{"formula": "dimerized Ge(100) slab (2×1 reconstruction, one terminal H per dimer atom)", "case": "band of the symmetric C-H stretch of CH2 bonded to C and N (2 modes per cell) at the reacting site after the step Ge-H* + Hf(NEtMe)4 → Ge-Hf(NEtMe)3* + HNEtMe, 1.3 nm² cell", "xc": "DFT-PBEsol", "remark": "not checked against measurements; the product may have lower forms", "infrared intensity per cell for polarization perpendicular to the surface [km/mol]": 6.9}
{"formula": "α-cristobalite SiO2(101) with a single-silanol density of 4.9 nm⁻²", "case": "band of the bend of OH bonded to Si (mixed with the motion of the slab's own bonds; the higher in wavenumber of 2 such; 3 modes per cell) at the reacting site before the step Mo(CO)6 → Mo(CO)5* + CO, 1.6 nm² cell", "xc": "DFT-PBEsol", "remark": "not checked against measurements", "infrared intensity per cell for polarization perpendicular to the surface [km/mol]": 51}
{"formula": "(110)-oriented silicon with hydrogen surface termination outside the reaction site", "case": "band of the antisymmetric deformation of SiH3 bonded to Si (2 modes per cell) at the reacting site after the step Si2H6(g) → Si2H5* + H* (at two bonded surface atoms (bare Si and bare Si)), 1.3 nm² cell", "xc": "DFT-PBEsol", "remark": "not checked against measurements; the product may have lower forms; rough, from few k-points", "IR band intensity per simulation cell (sum over both field directions parallel to the surface) [km/mol]": 68}
{"formula": "NH2/OH/NH-terminated amorphous Si2N2O (1.7, 3.4 and 3.4 groups/nm², respectively)", "case": "band of the Si-O stretch of OH bonded to Si (mixed with the motion of the slab's own bonds; the higher in wavenumber of 2 such; 3 modes per cell), 1.2 nm² cell", "xc": "DFT-PBEsol", "remark": "not checked against measurements; one small patch, and a learned potential made the glass; rough, from few k-points", "IR band intensity per simulation cell (sum over both field directions parallel to the surface) [km/mol]": 490}
{"formula": "bare Ru(0001)", "case": "band of the in-plane vibration of H bonded to three Ru (the lower in wavenumber of 2 such; one mode per cell) at the reacting site before the step Me* + H* → CH4 (earlier: CH4 dissociates at a bond to H), 1.0 nm² cell", "xc": "r2SCAN+rVV10", "remark": "not checked against measurements", "infrared intensity per cell for polarization perpendicular to the surface [km/mol]": 0.4}
{"formula": "hydroxylated (-111) surface of monoclinic ZrO2 with 4.5 bridging OH groups per nm²", "case": "band of the bend of OH bonded to two Zr (the higher in wavenumber of 2 such; 2 modes per cell) at the reacting site after the step O-H* + HfCl4 → O-HfCl3* + HCl, 1.3 nm² cell", "xc": "DFT-PBEsol", "remark": "not checked against measurements; the product may have lower forms; rough, from few k-points", "IR band intensity per simulation cell (sum over both field directions parallel to the surface) [km/mol]": 150}
{"formula": "amorphous InGaZnO4 slab bearing 6.9 OH per square nanometer of surface", "case": "band of the bend of OH bonded to two Zn (the 2nd highest in wavenumber of 3 such; one mode per cell), 1.2 nm² cell", "xc": "DFT-PBEsol", "remark": "not checked against measurements; one small patch, and a learned potential made the glass", "infrared intensity per cell for polarization perpendicular to the surface [km/mol]": 19}
{"formula": "hydroxylated m-HfO2(-111) (2.3 terminal OH and 2.3 μ-OH per nm²)", "case": "band of the O-H stretch of OH bonded to Hf (one mode per cell) at the reacting site before the step OH* + EtSH → SEt* + H2O, 1.3 nm² cell", "xc": "DFT-PBEsol", "remark": "not checked against measurements; rough, from few k-points", "IR band intensity per simulation cell (sum over both field directions parallel to the surface) [km/mol]": 9.7}
{"formula": "β-Si3N4(0001) with 6.0 NH2 and 6.0 NH per nm²", "case": "band of the wag of NH2 bonded to Si (3 modes per cell), 1.5 nm² cell", "xc": "r2SCAN+rVV10", "remark": "not checked against measurements; less sure, as it couples to atoms that were held", "infrared intensity per cell for polarization perpendicular to the surface [km/mol]": 4.4}
{"formula": "hydroxylated MgO(111), with 13.1 bridging OH per nm²", "case": "band of the symmetric Si-C stretch of CH3 bonded to Si (one mode per cell) at the reacting site after the step O-H* + SiMe3(NMe2) → O-SiMe3* + HNMe2, 0.9 nm² cell", "xc": "r2SCAN+rVV10", "remark": "not checked against measurements; the product may have lower forms", "infrared intensity per cell for polarization perpendicular to the surface [km/mol]": 2.2}
{"formula": "hydroxylated α-Al2O3(0001) surface with 15.3 bridging OH groups per nm²", "case": "band of the O-H stretch of hydrogen-bonded OH bonded to two Al (2 modes per cell) at the reacting site before the step O-H* + MoOCl4 → O-MoOCl3* + HCl, 1.4 nm² cell", "xc": "r2SCAN+rVV10", "remark": "not checked against measurements", "infrared intensity per cell for polarization perpendicular to the surface [km/mol]": 0.5}
{"formula": "bare Mo(110)", "case": "band of the rock of NH2 bonded to two Mo (one mode per cell) at the reacting site after the step NH3 → NH2* + H* (NH3 dissociates at a bond to H), 1.1 nm² cell", "xc": "r2SCAN+rVV10", "remark": "not checked against measurements; the product may have lower forms", "infrared intensity per cell for polarization perpendicular to the surface [km/mol]": 0.1}
{"formula": "hydroxylated rutile SnO2(110), with 4.7 terminal OH and 4.7 bridging OH per nm²", "case": "band of the O-H stretch of weakly hydrogen-bonded OH bonded to Sn (6 modes per cell), 1.3 nm² cell", "xc": "rev-vdW-DF2", "remark": "not checked against measurements", "infrared intensity per cell for polarization perpendicular to the surface [km/mol]": 59}
{"formula": "AlN(10-10) passivated with one OH group on every outermost Al and one H atom on every outermost N", "case": "band of the antisymmetric Al-N stretch of NH bonded to three Al (mixed with the skeletal bend at NH bonded to three Al; skeletal bend at Al bonded to three N and O; 9 modes per cell), 0.9 nm² cell", "xc": "rev-vdW-DF2", "remark": "not checked against measurements", "infrared intensity per cell for polarization perpendicular to the surface [km/mol]": 4.0}